First-principles data

SevenNet-0 (machine-learned potential) run on CaZn₂TeO₆ [R3] finished: bulk modulus = 125 GPa
EAM (force field) run on Ta₆W₅Co [Immm] finished: bulk modulus = 217 GPa
MACE-MPA-0 (machine-learned potential) run on Cs₂NaAs [P6₃/mmc] (remark: doubtful: it relaxed to a cell whose proportions differ from the given one's by over 8%) finished: bulk modulus = 9 GPa
MACE-MPA-0 (machine-learned potential) run on Ti4Co2Al5 [P2/m] finished: bulk modulus = 122 GPa